Simulation summary

Crystal	System	Functional	Remark	Mean reaction energy (from zero up to this coverage) [eV]	Mean reaction energy (from 0.7 per nm² up to this coverage) [eV]
initially bare Si(111), with adatoms and rest atoms (2×2), after adsorbing 2.0 HBr per nm²	reaction HBr(g) → HBr(surface, split or whole), 1.53 nm² cell	r²SCAN+rVV10	this method missed its lab check on metals; a rebuilt layer, which a real surface needn't reach	-2.97	-2.88